Computed values

Crystal & Space group & Case & Functional & Remark & Result \\
\hline
L12 NbRu₃ & Pm3̄m & zirconium replacing ruthenium (Zr_Ru), site fraction 1/24 & MS-PBEl & doubtful: it includes the strain energy of another functional's geometry & ΔE_sub 0.28 eV \\
MgScZr₂ & Pmm2 & neutral zirconium vacancy (V_Zr) (next to 2 Mg, 4 Sc and 6 Zr), 32-atom supercell, elemental reference states & DFT (r2SCAN) & - & ΔE_f 2.44 eV \\
orthorhombic SrCuO₂ & - & tungsten replacing copper (W_Cu), 12.5% W doping & vdW-DF3-opt2 & - & electronic density of states near the Fermi level (within about 0.4 eV) 0.195 states/eV per atom \\
Ta3Mo & P21/m & (001) surface, 11.0 Å film & rev-vdW-DF2 & - & electronic density of states near the Fermi level (within about 0.2 eV) 0.923 states/eV per atom \\
V₂NiAu & P4/mmm & neutral vanadium on the gold site, 32-atom simulation cell & DFT (LDA) & - & electronic density of states near the Fermi level (within about 0.4 eV) 1.133 states/eV per atom \\
Mg₂Cd₂Zn₃S₇ & P1 & neutral zinc on the cadmium site (Zn_Cd) (site 2 of 2), 28-atom supercell, elemental reference states & DFT (LDA) & doubtful: it includes the strain energy of another functional's geometry & ΔE_f -0.02 eV \\
CaCu₂As₂(1 0 0) slab & P4/nmm & slab thickness = 8.2 Å & DFT-PBEsol & - & specific surface energy 0.89 J m⁻² \\
Rb₃NiF₇ & P4/mbm & sulfur replacing fluorine (S_F) (6-fold site), site fraction 1/28 & r2SCAN+rVV10 & - & total spin moment m_s of the cell 1 μ_B; max. atomic spin moment m_s 1.346 μ_B \\
LaNiBi & P6₃/mmc & indium replacing bismuth (In_Bi), site fraction 1/12 & r2SCAN+SOC & - & electronic density of states near the Fermi level (within about 0.4 eV) 0.565 states/eV per atom \\
Hf₂ZrTiN₄(112̄0) slab & P3m1 & slab thickness = 4.6 Å & DFT-PBEsol & - & electronic density of states near the Fermi level (within about 0.2 eV) 0.654 states/eV per atom \\
YbPt₂B & P6₂22 & - & HISS & - & calculated energy gap 0.00 eV \\
Sr₂PdO₄ & Pbam & - & DFT (r2SCAN) & - & formation energy -1.99 eV/atom \\
HfPd₃Te₇Se & P3m1 & platinum replacing palladium (Pt_Pd) (site 3 of 3), site fraction 1/9 & DFT-PBEsol & - & electronic density of states near the Fermi level (within about 0.4 eV) 0.431 states/eV per atom \\
Pd₄AuSn(1 1 0) slab & C2/m & slab thickness = 10.7 Å & r2SCAN+D3(BJ)+SOC & - & electronic density of states near the Fermi level (within about 0.2 eV) 0.409 states/eV per atom \\
Zr₂Sn₂S₇Se & Pm & neutral sulfur vacancy (V_S) (site 5 of 5), 24-atom supercell, elemental reference states & PET-OMAD-S+D3(BJ) (machine-learned potential) & - & ΔE_f 1.91 eV \\
InGaAs₂ & P4/mmm & - & DFT (LDA) & - & atomic volume 20.2 Å^3/atom \\
Li₂CuTaTe₄ & P4̄2m & - & hybrid DFT (HSE06) & - & formation energy -0.66 eV/atom \\
Pd₄Cu₃In₂ & C2/m & - & DFT (r2SCAN) & - & atomic volume 14.9 Å^3/atom \\
Co₃Pt₄Ni(1 0 0) slab & I4/mmm & slab thickness = 7.5 Å & MACE-MPA-0 (machine-learned potential) & - & specific surface energy 2.05 J m⁻² \\
Cs₂V₅O₁₃ & I4mm & neutral cesium vacancy (Vac_Cs), 40-atom simulation cell & PBEsol+DMFT & doubtful: differences from other cells or methods may come from unequal k-meshes, smearings or other settings & largest lasting magnetic moment of any d shell in the paramagnetic regime 0.824 μ_B; maximum instantaneous local moment of a d shell 1.639 μ_B \\
HgZnC₄N₄S₄ & P1 & phosphorus replacing sulfur (P_S), site fraction 1/8 & DFT (r2SCAN) & - & lattice parameter a 4.688 Å; b 8.240 Å; lattice constant c 8.151 Å; mean distance between the dopant and the closest atom 1.732 Å; relative change in mean atomic volume 1.787 % \\
cubic BaSnO₃ & Pm3̄m & phosphorus replacing tin (P_Sn), site fraction 1/8 & hybrid DFT (HSE06) & doubtful & total spin moment m_s of the cell 0.000 μ_B; max. atomic spin moment m_s 0.000 μ_B \\
CdCl₂ & R3̄m & 2D sheet, 2-layer stack & HSE06@PBE & - & E_vac − E_CBM 3.82 eV \\
Hf4PdCu & P4/mmm & (110) surface, 11.2 Å film & N12 & - & electronic density of states near the Fermi level (within about 0.2 eV) 0.766 states/eV per atom \\